{"formula": "ordered MgSb1.5As0.5", "sg": "#8", "xc": "r2SCAN meta-GGA", "ΔE_mix vs. Cmce MgSb2 and Cmce MgAs2 [meV atom⁻¹]": 8.182}
{"formula": "MgSbAs", "sg": "Cmc21", "xc": "HSE06 hybrid DFT", "remark": "doubtful: it includes the strain energy of another functional's geometry", "ΔE_mix vs. Cmce MgSb2 and Cmce MgAs2 [meV atom⁻¹]": 16.73}